Calculated properties

Compound  Symmetry  System  Theory  Remark  Result
Hf2GeN4  I-42d  +2.4% uniaxial strain along [001], other dimensions held  PBEsol  -  static relative permittivity 31
orthorhombic MgYGaSn  Pmmm, #47  -  PBEsol  -  Poisson's ratio (Voigt–Reuss–Hill average) 0.252; longitudinal sound speed in the polycrystalline material 4.425 km/s; speed of sound (shear waves, polycrystal) 2.549 km/s; elastic Debye temperature θ_D 301.8 K
orthorhombic LaSc₂AlN₄  Pmmm, #47  -  SevenNet-0 (machine-learned potential)  -  lowest Γ-point phonon frequency excluding acoustic modes (imaginary reported as negative) -260.8 1/cm
orthorhombic Ta₃ZrC₄  Pmmm, #47  -  PBEsol  -  incompressibility 316 GPa
orthorhombic LiYLuF₇  Amm2, #38  -  PBEsol  -  conduction-band effective mass 0.67 m0
orthorhombic WPdPt  Cmcm, #63  (100)-plane biaxial strain: +3.6%, cell clamped out of plane  EAM (force field)  without LO-TO splitting  highest phonon wavenumber at q = 0 (without LO–TO splitting) 138 1/cm
hexagonal rhodium monoboride (RhB)  P-6m2, #187  -  PBEsol  -  average DOS within approximately ±0.2 eV of the Fermi level 0.320 states/eV per atom; ⟨v_F⟩ 3.197 10⁵ m/s; Drude plasma energy ħω_p averaged over directions 3.298 eV; free-carrier plasma energy in the ab plane 3.558 eV; bulk resistivity × MFP, directional mean 16.75 10⁻¹⁶ Ω m²; basal-plane resistivity scaling figure of merit (ρ_0λ) 14.47 10⁻¹⁶ Ω m²
tetragonal LiIn₃P₂Se₂  P-4m2, #115  -  LDA  -  calculated electronic band gap 0.8 eV
cubic V₆RhPd  Pm-3, #200  -  SevenNet-0 (machine-learned potential)  -  incompressibility 217 GPa
rhombohedral Ga₅N₃As₂  R3m, #160  same cell size and shape as Ga₅N₃P₂  r²SCAN  without LO-TO splitting  highest phonon wavenumber at q = 0 (without LO–TO splitting) 679 1/cm
monoclinic Lu₃BiSb₂O₆  C2/m, #12  -  optB86b-vdW  doubtful: it includes the strain energy of another functional's geometry  enthalpy of formation -2.5 eV per atom
monoclinic CaGaAlSe₂S₂  P2₁, #4  -0.8% (010) biaxial strain  r²SCAN  -  total energy per atom referenced to zero strain 1.136 meV/atom; ⟨σ_∥⟩ (tension positive) -0.933 GPa
orthorhombic MgCa₂Pt₂  Immm, #71  -  PBEsol  -  bulk resistivity at room temperature 9 μΩ cm
cubic MgYCuZn  F-43m, #216  -  LDA  -  calculated electronic band gap 0.0 eV
MgAg2GeS4  I-42m  -  HSE06  -  calculated smallest valence-to-conduction band gap at the same k-point 2.023 eV
orthorhombic HfTiW  Imma, #74  -  r²SCAN  -  atomic volume 18 Å^3/atom